Calculated properties

1. Mg3NbRh4 (I4/mmm): DFT (r2SCAN) unscreened Drude plasma frequency ħω_p 3.92 eV, smallest eigenvalue of the unscreened plasma frequency tensor 3.83 eV, lowest bulk plasmon energy 14.20 eV, localised surface plasmon Q factor (−ε_1/ε_2) for 633 nm light 0.01, α_s (opaque sample) 41 %, visible light transmittance of a 10 nm film 21 %